amorphous Hf₀.₇₃Sr₀.₁₅Si₀.₁₂O₁.₈₅; r2SCAN (remark: a learned potential made the glass); εs: 15.091
amorphous Ga94Zn6 oxide; r2SCAN (remark: a learned potential made the glass); εs: 11.072
amorphous Ta₀.₇₇Y₀.₂₃Ox; r2SCAN (remark: a learned potential made the glass); εs: 18.925
amorphous La₀.₃₁Zr₀.₃₁Y₀.₂Ta₀.₁₈O₁.₈₄; r2SCAN (remark: a learned potential made the glass); εs: 21.419
amorphous Ga46Sn39Mg15 oxide; r2SCAN (remark: a learned potential made the glass); εs: 12.086
amorphous Ta₀.₃₄Hf₀.₂₉Y₀.₂₄Ti₀.₁₃O₂.₀₅; r2SCAN (remark: a learned potential made the glass); εs: 19.981
amorphous Se₀.₃₆Ge₀.₃₄As₀.₃; r2SCAN (remark: a learned potential made the glass); εs: 15.700
amorphous In46Sn27Ga14Zn13 oxide; r2SCAN (remark: a learned potential made the glass); εs: 14.842
amorphous Ge37Te39Se24; r2SCAN (remark: a learned potential made the glass); εs: 16.956
amorphous Ta₀.₅₄Hf₀.₂₅Ti₀.₀₆Te₀.₁₅O₂.₂₇; r2SCAN (remark: a learned potential made the glass); εs: 18.753
amorphous Zn₀.₂₉In₀.₂₇Ge₀.₂₃Sn₀.₂₁O₁.₅₈; r2SCAN (remark: a learned potential made the glass); εs: 14.231
amorphous Ta₀.₅₇La₀.₃₅Ti₀.₀₈O₂.₁₁; r2SCAN (remark: a learned potential made the glass); εs: 22.969
amorphous Si15Ge6Se54Te25; r2SCAN+rVV10 (remark: a learned potential made the glass); ε(0): 11.1
amorphous Zr₀.₅La₀.₂₉Hf₀.₂₁O₁.₈₆; r2SCAN (remark: a learned potential made the glass); εs: 23.042
amorphous Ta₀.₉₅Ba₀.₀₅Ox; r2SCAN (remark: a learned potential made the glass); εs: 18.946
amorphous Si₀.₆₉Zr₀.₁₇Ba₀.₁₄O₁.₈₆; r2SCAN (remark: a learned potential made the glass); εs: 7.914